According to LDA, ordered Zn0.75Cd0.25Cl2 (R-3m, #166) (remark: doubtful) has a directional harmonic mean hole mass ⟨1/m_h*⟩⁻¹ of 1.212 m0.
According to LDA, the ordered TaAs0.5P0.5 (010) surface (Imm2, #44) (10.1 Å film) has a work function φ of 4.91 eV.
According to PBE, the Mn2NiAg (110) surface (P4/mmm, #123) (8.1 Å film) has a surface energy γ of 1.30 J m⁻².
At the PBEsol level, a (001) film of MnO (about 11 Å thick) (remark: not the ground state) shows a net magnetization of 2.42 μB/atom.
At the r²SCAN level, the Ga2NP (11-20) surface (P3m1, #156) (5.3 Å film) shows a mean nearest-neighbour (NN) spacing of 2.000 Å, a film thickness measured between the outermost atomic centers of 4.310 Å and a minimum interatomic distance of 1.851 Å.
At the SevenNet-0 (machine-learned potential) level, CoNiCu2 (I-4m2, #119) shows a mean atomic volume of 11.4 Å³/atom.
According to r²SCAN, a neutral vacant Al site (VAl) in ordered MgGa0.5Al1.5O4 (R-3m, #166) (28-atom cell) has a total spin magnetic moment of the cell of 3 μB and a largest single-site spin moment (m_max) of 0.489 μB.
At the SevenNet-l3i5 (machine-learned potential) level, SnSi5C6 (P31m, #157) shows a G_H of 118.8 GPa, an E_VRH of 297.0 GPa, a single-crystal elastic constant C11 of 373.3 GPa, a single-crystal elastic constant C12 of 144.0 GPa, a single-crystal elastic constant C13 of 81.60 GPa and a single-crystal elastic constant C33 of 423.2 GPa.